At the HSE level, N at the O position neighboring a Cu interstitial defect (N$_{O}$–Cu$_{i}$) in quartz (silicon(IV) oxide) (P3$_2$21, no. 154) (charge +2, spin 1, about C1 symmetry, nucleus: O with 2 Si at 1.68 Å and 1 Cu at 1.91 Å, 3.75 Å from the atom with the most spin) shows an isotropic hyperfine parameter a for ¹⁷O of -9.69 MHz, a ¹⁷O anisotropic hfi parameter (A∥ − a)/2 of -3.92 MHz, a quadrupolar coupling constant χ of oxygen-17 of 5.11 MHz, a quadrupole asymmetry parameter of 0.62, a Voronoi spin population of the atom of 0.037 electrons and a spin-up minus spin-down s occupation in the atom's PAW sphere of 0.002 electrons.
At the r²SCAN level, monoclinic (P21/c) ZrO2 with In on 6.25% of the cation sites and compensating vacancies on 1.56% of the O sites (clamped to the polar phase's (001) plane at 0% biaxial strain, in its own lowest orientation, one quasi-random Zr30In2O63 cell) (remark: not checked against measurements) shows a short lattice constant of the pseudocubic cell of 5.080 angstrom, a median of the three pseudocubic lattice parameters of 5.285 angstrom and a longest edge of the pseudocubic cell of 5.320 angstrom.
At the r²SCAN + Kubo-Greenwood on PBEsol geometries level, Ta$_{45}$Al$_{30}$C$_{25}$ (amorphous) (melt-quenched, static structure) (remark: this method missed its lab check on glasses; some light atoms bonded to each other; a learned potential made the glass) shows an electrical resistivity in the T → 0 limit of 209 uOhm cm.
At the a mean-field microkinetic model on RPBE//rev-vdW-DF2 (worse than guessing on published processes) level, thermal ALD of Mo on Mo(110) using MoO$_2$Cl$_2$ and Al(CH$_3$)$_3$ (doses: 10 Pa for 2 s then 100 Pa for 10 s, with 5 s purges) (remark: this model missed its lab check; saturation is unsure, as dense layers rebuild the surface; no growth of Mo, with solid Al2O3 favoured; that may be false, as this functional puts deposition too far uphill; not yet steady) shows a net growth per cycle of molybdenum at a deposition temperature of 400 °C of 0.14 atoms/nm².
According to r²SCAN+rVV10, a freestanding (111)-oriented film of cubic HfO$_2$ (P-43m, 5 cation layers thick) (at -1.5% biaxial strain, bare, held to its symmetry) (remark: not checked against measurements) has an energy of the bulk counterpart under the same strain above the strain-free bulk P21/c phase of 164.4 meV per cation.
At the r²SCAN level, an O atom (neighbours Ga at 1.82 Å (which has 4 O), Zn at 1.89 Å (4 O), Zn at 1.92 Å (4 O); 3.0 Å from the defect) at an O vacancy (charge +1; the missing O was bonded to 1 Ga and 2 Zn; nearest metals Zn at 1.8 Å, Ga at 1.8 Å, Ga at 2.8 Å, Zn at 2.9 Å and Zn at 3.4 Å) in amorphous mixed oxide of indium, gallium and zinc in the atomic proportions 1:3:6 (remark: not checked against measurements; a learned potential made the glass; it may ionize in a larger cell; this form is never the stable one in HSE06) shows an oxygen-17 isotropic hyperfine coupling (HFC) of -26.0 MHz, a ¹⁷O HFC tensor principal value of least magnitude of -18.4 MHz, an intermediate-magnitude principal value of the ¹⁷O hyperfine tensor of -18.5 MHz and a ¹⁷O hyperfine tensor eigenvalue of greatest magnitude of -41.1 MHz.
According to CCSD(T)//ωB97X-D3(BJ), the gas-phase ion-pair formation e⁻ + GaH2(OH2) → GaH(OH2)⁺ + H⁻ + e⁻ (remark: not checked against measurements) has a 0 K thermochemical limit for the reaction of 8.46 eV.
According to HSE06-D3//r²SCAN+rVV10, HfCp2Cl2 adsorbed on 4H-SiC(0001), with one OH on each top Si atom (molecular adsorption, coverage 1.02 nm⁻²) (remark: not checked against measurements; an idealized termination) has an adsorption energy E$_{ads}$ (negative = exothermic) of -0.77 eV.
According to r²SCAN + a Boltzmann size-effect model, tetragonal diplatinum silicide ((101) surface orientation, in-plane transport direction orthogonal to [010], no grain boundaries, purely diffuse surface scattering) (remark: not checked against measurements; its bulk resistivity comes from a calculation that missed its lab check) has a ρ(295 K) of a square wire, w = h = 5 nm of 20.1 uOhm cm, a ρ(295 K) of a square wire, w = h = 10 nm of 12.6 uOhm cm and a ρ(295 K) of a square wire, w = h = 20 nm of 8.49 uOhm cm.
At the RPBE on r²SCAN+rVV10 geometries level, single In atom on freestanding pristine monolayer MoTe$_2$ in the 1H phase (remark: the same calculation in r2SCAN+rVV10 missed its lab check) shows an E$_{bind}$ at the most favourable binding site, free-atom reference, positive when bound of 0.60 eV and a transition-state energy relative to the isolated atom, for passage through the sheet of 2.74 eV.
At the RPBE-D3//r²SCAN+rVV10 level, MoCl5 adsorbed on amorphous Si3N4 with 4.3 NH2 and 4.3 NH per nm² (coverage 0.86 per nm², intact) (remark: not checked against measurements; one small patch, and a learned potential made the glass; the surface is metastable, as it has a lower form) shows an adsorption energy E$_{ads}$ (negative = exothermic) of -1.57 eV.
At the transition-state theory on r²SCAN+rVV10 level, one He atom in non-crystalline ZrO$_2$ (closest guest–host pair He···O at 1.98 Å, in one cell's bottleneck, bounded by a ring of 3 Zr plus 3 O and centred 1.29 Å from the nearest atom of the glass without the guest) (remark: not checked against measurements; a learned potential made the glass; bonds of the glass change; uncertain by an order of magnitude or more; a real film may be far more permeable) shows a log10 P at 25 °C for that cell (dilute-gas permeability P in mol/(m·s·Pa)) of -52.9, a log10 P at 200 °C for that cell (dilute-gas permeability P in mol/(m·s·Pa)) of -38.4 and a log10 P at 400 °C for that cell (dilute-gas permeability P in mol/(m·s·Pa)) of -31.0.